crystal  space group  functional  result
LaYCu2Ga2  P-3m1  r2SCAN  states at the Fermi level 0.59 per eV per atom
Zr2IrPt3Si4  P-4m2  r2SCAN  field gradient Vzz (Zr) 4.05 ×10²¹ V/m²; field gradient's asymmetry (Zr) 0.12; quadrupole coupling size (Zr) 17.2 MHz; highest NQR line (Zr) 5.16 MHz
PbGaBrCl2  P21/m  r2SCAN shifted to the HSE06 gap + spin-orbit coupling  refractive index at long wavelengths 2.09; electronic permittivity 4.38; refractive index at 589 nm 2.20; birefringence at long wavelengths 0.025; birefringence at 589 nm 0.036; Abbe number 14
Zr2Ti3S2  C2/m  r2SCAN  volume 16 Å³/atom
MnRuRhSn  F-43m  r2SCAN  electrons per atom (filled shells, Mn 3d) 5.5; band centre from the Fermi level (filled shells, Mn 3d) -2.98 eV; electrons per atom (filled shells, Ru 4d) 7.7; band centre from the Fermi level (filled shells, Ru 4d) -2.27 eV; electrons per atom (filled shells, Rh 4d) 8.5; band centre from the Fermi level (filled shells, Rh 4d) -2.85 eV
NH4Be2(BO3)F2  R3  r2SCAN+rVV10  electrons per atom (filled shells, N 2p) 4.2; band centre from the valence band top (filled shells, N 2p) -5.96 eV; electrons per atom (filled shells, H 1s) 0.4; band centre from the valence band top (filled shells, H 1s) -6.07 eV; electrons per atom (filled shells, B 2p) 1.1; band centre from the valence band top (filled shells, B 2p) -3.99 eV
Sc3Ir2CuAl3  P-62m  r2SCAN  plasma frequency 4.49 eV; rms Fermi velocity 4.44 ×10⁵ m/s; resistivity times mean free path 12.2 ×10⁻¹⁶ Ω m²; lowest plasma frequency 3.14 eV; highest plasma frequency 6.39 eV; resistivity times mean free path along best axis 6.84 ×10⁻¹⁶ Ω m²
CaMg30CrO32  P4/mmm  r2SCAN+U  magnetisation 0.077 T
NaLi6BiO6  R-3m  r2SCAN  electron mass (in the ab plane) 0.50 m_e; electron mass (along c) 0.59 m_e
RbNaSr2Br6  R3  HSE06  theoretical least direct gap 5.67 eV; theoretical band gap with spin-orbit coupling 5.52 eV; theoretical least direct gap with spin-orbit coupling 5.52 eV
Ba3SrRhO6  R-3c  r2SCAN  electrons per atom (filled shells, Ba 5p) 5.9; band centre from the valence band top (filled shells, Ba 5p) -11.71 eV; electrons per atom (filled shells, Rh 4d) 7.0; band centre from the valence band top (filled shells, Rh 4d) -3.24 eV; electrons per atom (filled shells, O 2p) 5.2; band centre from the valence band top (filled shells, O 2p) -2.51 eV
MnV4O12  C2  r2SCAN+U  elastic constant (C44) 26.7 GPa; elastic constant (C55) 24.4 GPa; elastic constant (C66) 41.7 GPa; elastic constant (C15) -6.6 GPa; elastic constant (C25) 3.7 GPa; elastic constant (C35) -0.8 GPa
Sc5As2Te2  Cmce  r2SCAN  mean Bader charge (Sc) 1.42 e; mean Bader charge (As) -1.99 e; mean Bader charge (Te) -1.57 e
Cm2(C2O4)3·6H2O  P-1  r2SCAN+rVV10  largest spin moment within a sphere 6.52 μB
TlSrTaS4  P2_1/m  r2SCAN+rVV10 shifted to the HSE06 gap  onset of direct absorption at 1 per μm 3.72 eV; theoretical onset above band gap 0.37 eV; onset of direct absorption at 10 per μm 3.80 eV; direct absorption at 589 nm 0.00 per μm; efficiency of an ideal solar cell 0.5 μm thick by direct absorption 0.5 %
Li2CaNpCl8  P-1  r2SCAN+rVV10 shifted to the HSE06 gap  refractive index at long wavelengths 1.70; electronic permittivity 2.90; refractive index at 589 nm 1.73; birefringence at long wavelengths 0.054; birefringence at 589 nm 0.060; Abbe number 37
Mg3Pd2Ga4  C2/m  r2SCAN  unscreened plasma energy of free electrons 6.10 eV; least unscreened plasma energy over polarisations 5.38 eV; lowest plasmon 14.05 eV; plasmonic quality −ε1/ε2 at 633 nm 0.39; sunlight absorbed by an opaque piece 32 %; daylight through a 10 nm film 21 %
Ba2Ni3Ge2  Pmma  r2SCAN  interband ε2 (0.5 eV) 46; interband ε2 (0.75 eV) 30; interband ε2 (1 eV) 28; interband ε2 (1.25 eV) 23; interband ε2 (1.5 eV) 22; interband ε2 (2 eV) 14
YRu2B2  I4/mmm  r2SCAN  theoretical band gap 0.0 eV
La2Mg16Ag  R3m  r2SCAN  mean Bader basin volume (La) 30.5 Å³; mean Bader basin volume (Mg) 14.9 Å³; mean Bader basin volume (Ag) 39.8 Å³
Nb4Ru5Al  P4/mmm  r2SCAN  absorption of a small sphere in water (400 to 700 nm) 7.5 μm²/μm³; absorption of a small sphere in water (700 to 1350 nm) 4.6 μm²/μm³
Ir2AuBe3  P4/mmm  r2SCAN  mean Bader basin volume (Ir) 21.4 Å³; mean Bader basin volume (Au) 20.2 Å³; mean Bader basin volume (Be) 1.9 Å³
ordered Hg0.75Zn0.25S  P-43m  GW (G0W0 from r2SCAN)  theoretical band gap 0.9 eV
HfTiNi4Al2  P-6m2  r2SCAN  shear modulus 70.7 GPa; Young's modulus 186 GPa; Poisson ratio 0.32; density 7.85 g/cm³; hydrostatic bulk modulus 170 GPa; universal anisotropy index 0.32
Mg4Zn3Sb2O12  C2/c  r2SCAN  r2SCAN gap without the coupling 2.50 eV
BaNiSi2  Pmmn  r2SCAN  nearest neighbours (Ni–Si) 2.34 Å; nearest neighbours (Ba–Si) 3.29 Å
NiPd6Ag2  Fmmm  r2SCAN  nearest neighbours (Pd–Ag) 2.73 Å; nearest neighbours (Ni–Pd) 2.74 Å
Sr3Zn3Al8  Immm  r2SCAN  resistivity times mean free path along worst axis 24.8 ×10⁻¹⁶ Ω m²
Ca3Au2In4  C2/m  r2SCAN  energy of formation -0.7 eV/atom
Sc4AgZnAl2  R-3m  r2SCAN  states at the Fermi level per eV per atom of its element (Sc 3d) 1.06; states at the Fermi level per eV per atom of its element (Ag 4d) 0.14; states at the Fermi level per eV per atom of its element (Zn 3d) 0.013; states at the Fermi level per eV per atom of its element (Al 3p) 0.14
Y6SnSb2  P-62m  r2SCAN+rVV10  theoretical band gap with spin-orbit coupling 0.00 eV
BaBiAuSe3  P2_1/m  r2SCAN+rVV10  elastic constant (C46) -1.1 GPa